Simulation summary

Q: What does PBEsol give for a free-standing 2D crystal of BiSc$_{3}$S$_{2}$Se$_{2}$Te$_{2}$ (remark: doubtful)?
A: The direction-averaged hole mass m$_{h}$ (harmonic mean) is 0.254 m0.

Task: estimate the r2SCAN result for Ba3CaZr4O12 (P-42m) (remark: doubtful).
Answer: direction-averaged hole mass m$_{h}$ (harmonic mean) 3.222 m0

Task: estimate the PBE+D4 result for Zn$_{2}$HgS$_{2}$Se (Imm2, orthorhombic) (remark: doubtful).
Answer: direction-averaged hole mass m$_{h}$ (harmonic mean) 0.228 m0

Q: What does rSCAN give for Se2SiO6 (P21/c)?
A: The direction-averaged hole mass m$_{h}$ (harmonic mean) is 2.485 m0.

Q: What does rev-vdW-DF2 give for a free-standing 2D crystal of 1T-HfSe$_{2}$ (2-layer-thick film)?
A: The direction-averaged hole mass m$_{h}$ (harmonic mean) is 0.181 m0.

Task: estimate the revPBE+D3(BJ) result for InAlPO$_{5}$ (P1, triclinic) (remark: doubtful).
Answer: direction-averaged hole mass m$_{h}$ (harmonic mean) 6.025 m0

Task: estimate the PBE result for GeSc$_{2}$Se$_{4}$ (I$\bar{4}$m2, tetragonal).
Answer: direction-averaged hole mass m$_{h}$ (harmonic mean) 0.524 m0

Task: estimate the PBE result for PbSrCs$_{2}$F$_{6}$ (Fm$\bar{3}$m, cubic).
Answer: direction-averaged hole mass m$_{h}$ (harmonic mean) 1.199 m0, polycrystalline shear modulus in the Voigt-Reuss-Hill approximation 17.30 GPa, Hill Young's modulus E$_{H}$ 45.17 GPa, maximum zone-centre phonon frequency ω$_{max}$ of the modelled cell 412.8 1/cm, ν$_{VRH}$ 0.306 and v$_{L}$ (polycrystal) 3.565 km s⁻¹

Q: What does LDA (VWN) give for La2InGaO6 (R-3)?
A: The direction-averaged hole mass m$_{h}$ (harmonic mean) is 1.480 m0.

Task: estimate the PBE+D3(BJ) result for a free-standing 2D crystal of ordered Na$_{0.5}$Li$_{0.5}$NbBr$_{6}$ (Pc, monoclinic) (2-layer-thick film).
Answer: direction-averaged hole mass m$_{h}$ (harmonic mean) 1.609 m0

Task: estimate the PBE result for CsRbSnCl6 (F-43m) (remark: doubtful).
Answer: direction-averaged hole mass m$_{h}$ (harmonic mean) 2.038 m0

Q: What does PBE+D3(BJ) give for ordered Sn$_{0.5}$Ge$_{0.5}$Se$_{1.5}$S$_{0.5}$ (P1, triclinic)?
A: The direction-averaged hole mass m$_{h}$ (harmonic mean) is 0.414 m0.